Calculated properties

With M11-L, we obtain for VS [I4₁md] (at the lattice parameters of NbS) a density of states within about 0.2 eV of the Fermi energy of 1.454 states/eV per atom and a ⟨vF⟩ of 1.387 10⁵ m/s.
With PBEsol, we obtain for rutile NbO₂ a density of states within about 0.2 eV of the Fermi energy of 0.499 states/eV per atom.
Calculations on YCr2Si2 [I4/mmm] with LDA (VWN) yield a density of states within about 0.2 eV of the Fermi energy of 0.475 states/eV per atom and a largest on-site spin moment of 1.536 μ_B.
With TM, we obtain for Ba₂CoPtN [P4/mmm] (at the lattice parameters of Ca₂CoPtN) a density of states within about 0.2 eV of the Fermi energy of 0.328 states/eV per atom and a spin polarisation in the vicinity of the Fermi level of -4.29 %.
Calculations on HfVSe₂Te₂ [P3m1] (under an applied pressure of 1.5 GPa) with rMS-RPBEl yield a density of states within about 0.2 eV of the Fermi energy of 0.468 states/eV per atom, a spin polarisation in the vicinity of the Fermi level of 57.20 % and a largest on-site spin moment of 1.556 μ_B.
Calculations on AgCu₃Zn₄ [P4/mmm] (+1.5% [001] uniaxial strain) with r2SCAN-L yield a density of states within about 0.2 eV of the Fermi energy of 0.255 states/eV per atom.
Calculations on Nb₂Se [P4/nmm] (+2% (001) biaxial strain, out-of-plane dimension fixed) with HSE06+D3(BJ) yield a density of states within about 0.2 eV of the Fermi energy of 0.418 states/eV per atom, an energy relative to the unstrained structure of 17.77 meV atom⁻¹ and a half-trace of the in-plane stress tensor (compression negative) of 8.163 GPa.
Calculations on BiTe [Fm3̄m] (under biaxial strain of +1.5% in the (001) plane) with r2SCAN yield a density of states within about 0.2 eV of the Fermi energy of 0.802 states/eV per atom, a ⟨vF⟩ of 11.50 10⁵ m/s, an energy relative to the unstrained structure of 5.604 meV atom⁻¹ and a half-trace of the in-plane stress tensor (compression negative) of 1.734 GPa.
Calculations on NiV₂MoO₆ [R3] with BEEF-vdW (remark: not the ground state) yield a density of states within about 0.2 eV of the Fermi energy of 0.682 states/eV per atom, a spin polarisation in the vicinity of the Fermi level of 23.44 % and a largest on-site spin moment of 1.283 μ_B.
Calculations on ScNi6Zn [P-6m2] with HISS yield a density of states within about 0.2 eV of the Fermi energy of 0.311 states/eV per atom, a spin polarisation in the vicinity of the Fermi level of 4.63 % and a largest on-site spin moment of 0.803 μ_B.
With HSE06, we obtain for InB₃N₃P [Amm2] (under an applied pressure of 4 GPa) a density of states within about 0.2 eV of the Fermi energy of 0.235 states/eV per atom.
Calculations on Ru₂NiSn [P4/mmm] with r2SCAN yield a density of states within about 0.2 eV of the Fermi energy of 0.691 states/eV per atom, a ⟨vF⟩ of 3.477 10⁵ m/s, a G_VRH of 111.6 GPa, a Hill-averaged Young's modulus of 288.0 GPa, an elastic stiffness c11 of 413.8 GPa and an elastic stiffness c12 of 79.83 GPa.
Calculations on RuNiSi [P4/nmm] with TPSS yield a density of states within about 0.2 eV of the Fermi energy of 0.991 states/eV per atom, a spin polarisation in the vicinity of the Fermi level of -23.61 % and a largest on-site spin moment of 0.792 μ_B.
With AM05, we obtain for Nb2Fe3Ni [R-3m] (spins up-up-down) a density of states within about 0.2 eV of the Fermi energy of 1.589 states/eV per atom, a spin polarisation in the vicinity of the Fermi level of 3.23 %, a largest on-site spin moment of 0.892 μ_B and an energy relative to the FM-initialized state of 73.35 meV per Fe atom.
Calculations on ordered Ta₁.₅Nb₁.₅Pt [Pmm2] with LDA yield a density of states within about 0.2 eV of the Fermi energy of 1.173 states/eV per atom.
Calculations on CrCo₄Rh₂Pd [P4̄m2] (at the lattice parameters of CrIr₄Rh₂Pd) with PBEsol (remark: doubtful) yield a density of states within about 0.2 eV of the Fermi energy of 1.376 states/eV per atom, a spin polarisation in the vicinity of the Fermi level of -62.66 % and a largest on-site spin moment of 2.385 μ_B.
With LDA, we obtain for ZnAsP [P3m1] a density of states within about 0.2 eV of the Fermi energy of 0.325 states/eV per atom and a ⟨vF⟩ of 9.119 10⁵ m/s.
Experiment gives MnTe2 (cubic, Pa-3) an ordered moment of 5 μB (for Mn, 4.2 K). Calculations on MnTe₂ [R3̄m] with r2SCAN+rVV10 yield a density of states within about 0.2 eV of the Fermi energy of 0.401 states/eV per atom, a spin polarisation in the vicinity of the Fermi level of 67.91 % and a largest on-site spin moment of 3.535 μ_B.
Calculations on CoMn [P3m1] (under biaxial strain of +2.4% in the (101̄0) plane) with r2SCAN-L yield a density of states within about 0.2 eV of the Fermi energy of 1.139 states/eV per atom, a ⟨vF⟩ of 2.708 10⁵ m/s, a spin polarisation in the vicinity of the Fermi level of -19.82 % and a largest on-site spin moment of 1.570 μ_B.
With PBEsol, we obtain for MnRu₂Al₃ [P4/mmm] a density of states within about 0.2 eV of the Fermi energy of 0.614 states/eV per atom, a spin polarisation in the vicinity of the Fermi level of -24.00 %, a G_VRH of 98.06 GPa, a Hill-averaged Young's modulus of 247.8 GPa, an elastic stiffness c11 of 270.6 GPa and an elastic stiffness c12 of 89.55 GPa.
With HSE12s, we obtain for WRu₃CoSi₅ [P4mm] (under biaxial strain of +1.2% in the (001) plane) a density of states within about 0.2 eV of the Fermi energy of 0.395 states/eV per atom, an energy relative to the unstrained structure of 5.952 meV atom⁻¹ and a half-trace of the in-plane stress tensor (compression negative) of 6.271 GPa.
With r2SCAN, we obtain for NpAsS [P4/nmm] (+1.5% (001) biaxial strain, out-of-plane dimension fixed) a density of states within about 0.2 eV of the Fermi energy of 0.534 states/eV per atom, a spin polarisation in the vicinity of the Fermi level of 71.64 %, a largest on-site spin moment of 3.587 μ_B, an energy relative to the unstrained structure of 7.051 meV atom⁻¹ and a half-trace of the in-plane stress tensor (compression negative) of 3.319 GPa.
Calculations on Ag₂InBi₃ [Amm2] (under biaxial strain of +0.5% in the (001) plane) with PBEsol yield a density of states within about 0.2 eV of the Fermi energy of 0.423 states/eV per atom, an energy relative to the unstrained structure of 0.254 meV atom⁻¹ and a half-trace of the in-plane stress tensor (compression negative) of 0.330 GPa.
With GAM, we obtain for Y₂Pt₂Ga₃ [C2/m] (at the lattice parameters of Y₂Ni₂Ga₃) a density of states within about 0.2 eV of the Fermi energy of 0.551 states/eV per atom.